Calculated properties

- amorphous indium gallium oxide with an atomic In:Ga ratio of 1:2, O atom (bonded to 1 In and 2 Ga; 3.47 Å from the defect) at interstitial H (charge -1; as H on metal; nearest metals Ga at 1.7 Å, In at 1.9 Å, Ga at 3.1 Å, Ga at 3.2 Å and In at 3.2 Å): r2SCAN (remark: such values missed their lab check; a learned potential made the glass; usually not the lowest form at this charge; includes a lasting rearrangement of the glass) C_Q (e²qQ/h) of ¹⁷O 3.57 MHz, asymmetry parameter of the nuclear quadrupole interaction 0.28
- reaction of the F⁻ anion with Zr(OH)3–OZr(OH)3 (model compound for ZrO2) that cleaves the Zr–O linkage in water, 2 further explicit waters, etchant at 1 mol/L, a path on which the metal first binds the new group: ωB97M-V/SMD//B3LYP-D4 (remark: this method missed its lab check; the change with temperature is unreliable; the metal has fewer neighbors than in many solids, so may react far more easily than its film; the metal may hold too few waters; ωB97M-V's barriers on metals are below measured ones; forms with a further bridge, which can be much lower, were left out) Gibbs free energy barrier at 80 °C (largest rise from the reactants or any preceding minimum) 55.2 kJ mol⁻¹, lg(k/s⁻¹) per bond from Eyring theory at 80 °C and c(etchant) = 1 mol/L 4.7
- ZrHfO4 (#7), F-Y pair (F_O–Y_Zr), polar orthorhombic phase, Hf and Zr in alternate (001) planes, charge +1, spin 1/2, on the O site with 1 Hf and 2 Zr at a mean 2.11 Å, about C1 symmetry, nucleus: Zr with 7 O at 1.99 to 2.27 Å, 3.11 Å from the atom with the most spin: r2SCAN on HSE06 geometries (remark: a lower, rearranged state exists) CQ(⁹¹Zr) 24.7 MHz, atomic spin population (Voronoi partitioning) -0.006 electrons
- amorphous In-Zn oxide (In:Zn = 1:2), In atom (bonded to 6 O; 3.96 Å from the defect) at an O vacancy (charge +2; the missing O was bonded to 2 In and 2 Zn; nearest metals Zn at 2.2 Å, Zn at 2.7 Å, In at 2.8 Å, In at 3.0 Å and Zn at 3.1 Å): LAK on r2SCAN geometries (remark: such values missed their lab check, which had only other elements; a learned potential made the glass) ¹¹⁵In NMR quadrupolar coupling parameter C_Q 147 MHz
- gaseous Te(NH2), name: amidotellurium: G0W0@ωB97X-D3(BJ)//ωB97X-D3(BJ) (remark: not checked against measurements) EB of occupied level 1 (numbered from the HOMO, degenerate levels grouped) 8.1 eV, EB of occupied level 2 (numbered from the HOMO, degenerate levels grouped) 8.4 eV, EB of occupied level 3 (numbered from the HOMO, degenerate levels grouped) 8.4 eV, EB of occupied level 4 (numbered from the HOMO, degenerate levels grouped) 10.5 eV, EB of occupied level 5 (numbered from the HOMO, degenerate levels grouped) 11.6 eV, EB of occupied level 6 (numbered from the HOMO, degenerate levels grouped) 13.2 eV
- TaSi2 (#180), Be atom occupying a Ta lattice site (Be_Ta), rich limits set by the pure elements or spontaneous vacancies, ignoring other compounds: RPBE on r2SCAN geometries (remark: not checked against measurements) defect formation energy of dissolved Be, Ta-rich chemical potentials, bulk Be reference 3.28 eV, defect formation energy of dissolved Be, Si-rich chemical potentials, bulk Be reference 1.94 eV
- pre-reactive complex for gas-phase ligand exchange between ReF6 and Al(C2H5)3 to form Re(C2H5)F5 and Al(C2H5)2F, doublet: PW6B95-D3(BJ)//ωB97X-D3(BJ) (remark: not checked against measurements; strong spin-orbit coupling is left out) enthalpy relative to the separated reactants at 298 K -39.7 kJ mol⁻¹
- bilayer of H-MoSTe (S-Mo-Te from the bottom) on H-MoSTe (Te-Mo-S from the bottom) in AbA BaB stacking, sites lettered from the bottom, anions in capitals: HSE06 on r2SCAN+rVV10 geometries (remark: not checked against measurements) E_VBM(Γ) − E_vac (top side) -4.055 eV, layer 1 contribution to the VBM (layers counted from the bottom) 50 %, layer 2 contribution to the VBM (layers counted from the bottom) 50 %, conduction band edge at K with respect to the vacuum level above the slab -3.227 eV, layer 1 character of the conduction-band minimum (bottom layer = 1) 50 %, layer 2 character of the conduction-band minimum (bottom layer = 1) 50 %
- reaction AlH3(N(CH3)3)* → AlH2(N(CH3)3)* + H* on Al/Cu-terminated θ-CuAl2(101): harmonic transition-state theory on optB88-vdW//rev-vdW-DF2 (remark: the same calculation in rev-vdW-DF2 missed its lab check on barriers; the path may not begin at the reactant's pose; it probably has a faster way to split) log10 of the reverse rate coefficient in s⁻¹ per surface site at 300 °C, for unit coverages of the reacting species 8.9, log10 of the fraction of gas-phase collisions with the surface that lead to reaction at 300 °C 0.0
- polar orthorhombic (Pca21) HfO2 with Na on 6.25% of the cation sites and compensating vacancies on 4.69% of the O sites, stress-free, one quasi-random Hf30Na2O61 cell, uniform polarization reversal through the tetragonal structure: r2SCAN (remark: not checked against measurements; the tetragonal structure is distorted) ferroelectric switching energy barrier 14.2 meV per formula unit, energy difference between the reversed and initial states at fixed dopant positions 4.6 meV per formula unit, spontaneous polarisation along c, taken as half the switched charge 33.5 μC/cm²
- sulfur on the oxygen site near the a-HfO2/1L-MoS2 interface, 6.0 Å into the amorphous HfO2 from interface 1, at a site bonded to 3 Hf: HISS (remark: one site in one model; shallow levels aren't counted) ground-state charge for an electron chemical potential at the VBM of monolayer MoS2 2 e, stable charge state with the Fermi level at the conduction band minimum of monolayer MoS2 0.00 e
- calcium- and titanium-codoped wurtzite Al0.67Sc0.33N, with 8.33% and 8.33% of cation sites occupied, respectively, stress-free, one quasi-random Al24Sc16Ti4Ca4N48 cell, uniform polarization reversal through the layered hexagonal structure: r2SCAN (remark: not checked against measurements) ferroelectric switching energy barrier 67.8 meV per formula unit, energy difference between the reversed and initial states at fixed dopant positions 20.6 meV per formula unit, spontaneous polarisation along c, taken as half the switched charge 99.2 μC/cm²
- Al2O3 film on the GaN(0001) substrate, Ga atom (bonded to 1 O at 1.91 Å and 3 N at 1.95 to 1.97 Å; 5.2 Å from the defect's centre; 0.8 Å into the GaN from the interface at the Ga face (0001) of GaN) at a Ga vacancy (charge +3; 6.1 Å into the GaN from the interface at the Ga face (0001) of GaN) in a stack: PBEsol ΔSCF on HSE06 geometries (remark: atoms' shifts narrowly missed their lab check; one small model of the interface; the glass has partly ordered; atoms move off their sites) defect-induced shift in the Ga 2p binding energy of the same atom 0.86 eV, Ga 2p chemical shift due to initial-state effects, relative to the same atom in the defect-free system 0.87 eV, Ga 2p chemical shift due to final-state effects, relative to the same atom in the defect-free system -0.01 eV
- gaseous Rh(dmae), name: (2-dimethylaminoethoxo)rhodium: G0W0@ωB97X-D3(BJ)//ωB97X-D3(BJ) (remark: not checked against measurements; a ground state's spin is unsure; spin-contaminated) EB of occupied level 19 (numbered from the HOMO, degenerate levels grouped) 23.6 eV, EB of occupied level 20 (numbered from the HOMO, degenerate levels grouped) 28.5 eV, EB of occupied level 21 (numbered from the HOMO, degenerate levels grouped) 29.4 eV
- tungsten on the hafnium site near the a-HfO2/1L-WS2 interface, 2.3 Å into the amorphous HfO2 from interface 1, at a site bonded to 6 O: HISS (remark: one site in one model; one charge is only metastable; not converged with the cell's size; the same calculation in HSE06 missed its lab check) defect level (+2/+1) above the valence band edge of monolayer WS2 2.33 eV
- α-cristobalite SiO2(101) with 4.9 single silanols per nm², band of the Si-O stretch of OH bonded to Si (the higher in wavenumber of 2 such; one mode per cell) at the reacting site after the step O-SiMe3* + SiH2(NEt2)2 → O-SiH2(NEt2)* + SiMe3(NEt2) (earlier: SiMe3(NMe2) binds at O-H and loses NMe2 as HNMe2), 1.6 nm² cell: PBEsol (remark: such values missed their lab check in r2SCAN+rVV10; the product may have lower forms) ν̃_harm 954 1/cm
- carbon interstitial (C_i) in the vicinity of the Al2O3–4H-SiC(0001) interface, 1.7 Å into the amorphous Al2O3 from interface 2, the C face, (000-1), of 4H-SiC against Al2O3, bonded to 1 Al + 2 O at charge 0, bonded to 2 Al + 1 O at charge -4: HSE06 (remark: one site in one model; includes a wider rearrangement of the stack; its rebonding leaves an atom further out short of a bond; involves a charge that breaks a bond of the interface's own; the defect moves or rebonds away from this site; not converged with the cell's size; this method missed its lab check; includes rebonding) E_opt(-1 → -2) above EV of 4H-SiC 2.60 eV, relaxation energy after the vertical transition from charge -1 to -2 1.47 eV, configuration-coordinate difference ΔQ between the -1 and -2 charge states 16.3 amu^½ Å
- amorphous HfAl2O5, one N2 molecule, at one cell's bottleneck, in a ring of 4 Al, 2 Hf and 6 O atoms, centred 1.58 Å from the nearest atom of the undisturbed glass, closest contact N to O 2.06 Å, at the transition state: r2SCAN+rVV10 (remark: a learned potential made the glass; bonds of the glass change; for the intact gas, which may also react with the glass; the gas is partly an ion, which semilocal DFT favours; one of the path's saddles is unconfirmed, so the barrier may be too low; a lower path may be missing) harmonic wavenumber ν̃ of the highest-frequency guest mode in a rigid glass matrix 2260 1/cm, 2nd highest harmonic eigenfrequency of the guest with the glass immobilised 510 1/cm, harmonic wavenumber ν̃ of the 3rd highest guest mode in a rigid glass matrix 450 1/cm, guest harm. vib. freq. (4th highest, glass fixed) 330 1/cm, guest harm. vib. freq. (5th highest, glass fixed) 250 1/cm
- rutile GeO2 (P42/mnm), interstitial Pt: r2SCAN (remark: the spin is unsure; a lower state may be missing) m_loc(Pt), q = +1, PAW-sphere projection 0.60 μ_B
- the aqueous cleavage of the Si-O bond of Si(OH)2F-OSiH3 (a cluster model of SiO2) by H3PO4, no further explicit waters, etchant at 1 mol/L, associative path: r2SCAN-D4/SMD//B3LYP-D4 (remark: this method missed its lab check; the change with temperature is unreliable) lg(k/s⁻¹) per bond from Eyring theory at 80 °C and c(etchant) = 1 mol/L 3.3, lg(k/s⁻¹) per bond from Eyring theory at 160 °C and c(etchant) = 1 mol/L 3.4
- CH3 adsorbed on Al/Ir-terminated IrAl(110) precovered with 7.8 Cl per nm², 1.02 nm² cell: optB88-vdW//rev-vdW-DF2 (remark: the same calculation in rev-vdW-DF2 missed its lab check on clean surfaces; the layer rearranges into a higher form than its reference, and a lower one may exist) adsorption energy E_ads (negative = bound) -1.17 eV, change in E_ads with respect to the pristine surface (positive = less strongly bound) 0.82 eV
- OH-covered m-ZrO2(001) with 7.5 nm⁻² bridge-bonded OH, after one-for-one F-for-OH exchange of 5.6 OH nm⁻², reaction OH(surface) + HF(g) → F(surface) + H2O(g), 1.07 nm² cell: HSE06//r2SCAN+rVV10 (remark: not checked against measurements) mean differential reaction energy over the range from zero to this coverage -0.45 eV, average reaction energy from 3.7 per nm² to this coverage -0.38 eV
- diamond (C), substitutional W (W_C), charge -1, 1 unpaired electron, no free-carrier scattering, 1e20 defects/cm³: r2SCAN + T-matrix and Boltzmann transport (remark: this method missed its lab check on dopants that give free carriers; leaves out scattering by the defect's spin or reorientation; rough, as its electronic state depends on the k-points; the force constants are rough) κL (300 K, defect mass perturbation only) 494 W/(m K), lattice thermal conductivity κL at 300 K including only the force-constant perturbation of the defect 613 W/(m K)
- RhO(CH2CHCH2)(a) → RhO(a) + CH2CHCH2(a) on the rhodium (100) surface: RPBE//rev-vdW-DF2 (remark: this method puts whole depositions too far uphill) reaction energy relative to isolated adsorbed species, without coadsorbate interactions -0.08 eV
- intermediate of the gas-phase ligand exchange CoCp2 + Al(CH3)3 → Co(CH3)Cp + Al(CH3)2Cp, doublet, with both the old and the new bonds: PBE0-D3(BJ)//ωB97X-D3(BJ) (remark: not checked against measurements) enthalpy relative to the separated reactants at 298 K 12.5 kJ mol⁻¹
- InGaZnO4 in a low-density amorphous state at 4.75 g/cm³, In atom (neighbours O at 2.15, 2.17, 2.20, 2.21, 2.35 and 2.55 Å; H at 2.33 Å; nearest metal Ga at 3.07 Å; 2.15 Å from the defect) at an O vacancy holding one H (charge 0; as H on metal; the missing O was bonded to 1 In and 3 Zn; nearest metals Zn at 1.8 Å, Zn at 1.9 Å, In at 2.1 Å, Zn at 2.3 Å and Zn at 3.4 Å): LAK on r2SCAN geometries (remark: not checked against measurements; a learned potential made the glass; the isotropic part lacks core polarization; this form is never the stable one in HSE06) isotropic hyperfine parameter a for In-115 74.4 MHz, principal hyperfine parameter Aii of ¹¹⁵In (smallest in magnitude) 72.5 MHz, ¹¹⁵In A-tensor principal value (middle by absolute value) 73.2 MHz, largest-magnitude eigenvalue of the In-115 hyperfine matrix 77.4 MHz
- amorphous In-Ga oxide (In:Ga = 1:5), Ga atom (neighbours O at 1.81, 1.88 and 2.00 Å; nearest metal Ga at 2.81 Å; 3.19 Å from the defect) with the most spin in its sphere at an O vacancy holding one H (charge 0; as H on metal; the missing O was bonded to 3 Ga; nearest metals Ga at 2.1 Å, Ga at 2.3 Å, Ga at 2.5 Å, Ga at 3.2 Å and In at 3.4 Å): r2SCAN (remark: not checked against measurements; a learned potential made the glass; this method's Ga and In couplings were 30 to 70% too small in two measured radicals; the isotropic part lacks core polarization; this form is never the stable one in HSE06) ⁶⁹Ga Fermi-contact hyperfine constant 2665 MHz, ⁶⁹Ga principal HFCC (smallest in magnitude) 2595 MHz, principal ⁶⁹Ga HFCC (middle in magnitude) 2598 MHz, principal ⁶⁹Ga hyperfine coupling constant of largest magnitude 2802 MHz
- W_Ni substitution at the CSL Σ5 (310)[001] symmetric tilt boundary in CaF2-structured NiSi2, one solute atom per 0.92 nm²: PBEsol (remark: not checked against measurements; may depend strongly on the coverage; the fracture surfaces are metastable; the cut leaves faces that lie above the crystal's plain ones) Rice-Wang change in work of separation per solute atom, solute at its most stable site on either fracture surface (negative if embrittling) -0.23 eV
- one He atom on free-standing monolayer 1H-MoS2 with a vacancy of one Mo and three of its S neighbours (cut from the upper face): transition-state theory on r2SCAN+rVV10 (remark: not checked against measurements; the defect has reconstructed, with an atom moved to another site; rough, by a factor of ten or more; no tunnelling) log10 of the number of permeation-barrier crossings per pore per second from feed gas at 1 bar and 25 °C -28.5, per-pore permeation prefactor as log₁₀(A/s⁻¹), from the free gas at 25 °C and 1 bar 6.0, log10 of the number of permeation-barrier crossings per pore per second from feed gas at 1 bar and 400 °C -8.9, per-pore permeation prefactor as log₁₀(A/s⁻¹), from the free gas at 400 °C and 1 bar 6.4
- perovskite-phase CaTiO3 with Zn occupying 1 of the Ti sites and La occupying 2 of the Ca sites in 8 formula units, lowest arrangement found, stress-free, space group P1, pseudocubic axes a ≤ b ≤ c: r2SCAN+rVV10 (remark: not checked against measurements; the perovskite cell's tilts and polarity may come from its cation order) avg. ∠M–X–M (X = anion linking MX₆ octahedra) 154.5 degrees, max. cell-angle deviation from 90° 0.8 degrees
- pristine GaAs(110), surface Ga atom (bonded to 3 As, and to O of the adsorbate; 0.5 Å below the adsorbate-free surface's top heavy atom) beside intact adsorbed H2O, coverage 0.74 per nm²: PBEsol ΔSCF on r2SCAN+rVV10 geometries (remark: its lab check passed, but had no case like this) gallium 2p3/2 core-electron binding energy shift (ΔCEBE) from the same level in the substrate 0.19 eV
- 4H-SiC, Ge-Ti pair (Ge_Si–Ti_Si), on the hexagonal site of Si and the quasi-cubic site of Si, net spin 0 μB at charge 0 and 1 μB at charge -1: DD-r2SCAN (remark: the pair isn't bound at some charges; such values missed their lab check) FWHM at 0 K of the luminescence from hole capture by a centre of charge -1 0.40 eV